compound	symmetry	method	result
Ag1 O24 P6 Ti4	P-1	r²SCAN	linear pressure coefficient of Eg 87.7 meV/GPa; calculated slope of Eg versus the natural logarithm of volume -5.87 eV; inverse volume compressibility 67.0 GPa
C₁₅H₂₂AlNO	P-1	r²SCAN+rVV10	linear pressure coefficient of Eg -107 meV/GPa; calculated slope of Eg versus the natural logarithm of volume 1.12 eV; calculated slope of the minimum direct gap vs. ln(V/V0) 1.02 eV; inverse volume compressibility 10.4 GPa
K2 O7 P2 Sn1	P2₁/c	r²SCAN	linear pressure coefficient of Eg 11.9 meV/GPa; calculated slope of Eg versus the natural logarithm of volume -0.36 eV; calculated slope of the minimum direct gap vs. ln(V/V0) -0.46 eV; inverse volume compressibility 30.4 GPa
F2 O4 V3	Pc	r²SCAN+U	linear pressure coefficient of Eg -11.2 meV/GPa; calculated slope of Eg versus the natural logarithm of volume 2.00 eV; calculated slope of the minimum direct gap vs. ln(V/V0) 2.67 eV; fractional change in magnetic moment per fractional change in volume 0.19; inverse volume compressibility 178 GPa
Mg2 O8 Pt3	R-3m	r²SCAN	linear pressure coefficient of Eg 2.5 meV/GPa; calculated slope of Eg versus the natural logarithm of volume -0.36 eV; calculated slope of the minimum direct gap vs. ln(V/V0) -0.09 eV; inverse volume compressibility 145 GPa
Br1 Cd1 H1 Se1	C2/m	r²SCAN+rVV10	linear pressure coefficient of Eg -153 meV/GPa; calculated slope of Eg versus the natural logarithm of volume 1.49 eV; calculated slope of the minimum direct gap vs. ln(V/V0) 0.34 eV; inverse volume compressibility 9.8 GPa
Ag3 F7 Si1	Cm	r²SCAN	linear pressure coefficient of Eg 62.9 meV/GPa; calculated slope of Eg versus the natural logarithm of volume -2.20 eV; calculated slope of the minimum direct gap vs. ln(V/V0) -2.02 eV; inverse volume compressibility 35.1 GPa
Sc2VO5	C2	r²SCAN+U	linear pressure coefficient of Eg -8.5 meV/GPa; calculated slope of Eg versus the natural logarithm of volume 1.55 eV; calculated slope of the minimum direct gap vs. ln(V/V0) 1.81 eV; fractional change in magnetic moment per fractional change in volume 0.30; inverse volume compressibility 183 GPa